Computed values

r²SCAN+rVV10 predicts that RuW<sub>2</sub>Te<sub>4</sub> (space group P1, no. 1) has an electron DOS mass m<sub>de</sub> of 2.1 m0, a N<sub>c</sub> at 300 K of 7.7e+19 cm⁻³, an energy separation between the two lowest conduction bands of 0.29 eV, a hole effective mass m<sub>h</sub>* of 0.93 m0, a density of states effective mass of holes of 1.9 m0 and an effective density of states at the valence band edge at 300 K of 6.5e+19 cm⁻³.

r2SCAN gives ZrFe4Rh (space group F-43m) an absorptive part of the interband relative permittivity at 0.5 eV of 46, an absorptive part of the interband relative permittivity at 0.75 eV of 42, an absorptive part of the interband relative permittivity at 1 eV of 66, an absorptive part of the interband relative permittivity at 1.25 eV of 43, an absorptive part of the interband relative permittivity at 1.5 eV of 41 and an absorptive part of the interband relative permittivity at 2 eV of 28.